Relaxed structures from a DFT study of the gas-phase protolysis Ru(acac)2(CO)2 + N2H4 → Ru(NH2NH)(acac)(CO)2 + Hacac; Hacac: acetylacetone (enol), acac: acetylacetonate

They can include metastable forms and fragments. Learned potentials proposed many of the starting structures.

The reactants' complex (12 C, 18 H, 2 N, 6 O and 1 Ru atoms, singlet), relaxed in ωB97X-D3(BJ):
39
pbc="F F F"
Ru 1.076 0.291 -0.79
C -2.195 3.131 -1.127
H -2.522 3.979 -0.511
H -2.998 2.379 -1.173
H -2.014 3.475 -2.157
C -0.939 2.478 -0.6
O -0.543 1.484 -1.282
C -0.33 3.004 0.556
H -0.814 3.866 1.015
C 0.835 2.529 1.178
C 1.338 3.218 2.424
H 1.335 2.494 3.254
H 0.731 4.089 2.701
H 2.381 3.533 2.267
O 1.544 1.542 0.799
C -0.732 -4.798 -1.086
H -1.637 -5.179 -0.592
H -0.956 -4.684 -2.16
H 0.092 -5.516 -0.982
C -0.301 -3.445 -0.545
O 0.914 -3.187 -0.543
C -1.356 -2.566 -0.107
H -2.369 -2.97 -0.166
C -1.23 -1.303 0.449
C -2.466 -0.596 0.96
H -2.308 -0.324 2.015
H -2.593 0.343 0.4
H -3.378 -1.202 0.87
O -0.131 -0.643 0.626
C 2.233 1.24 -1.893
O 2.951 1.83 -2.56
C 0.617 -0.853 -2.214
O 0.314 -1.479 -3.116
N 2.782 -0.931 1.381
H 1.919 -1.235 1.827
H 2.822 0.066 1.578
N 2.5 -1.036 -0.03
H 3.396 -1.079 -0.502
H 2.029 -1.947 -0.165
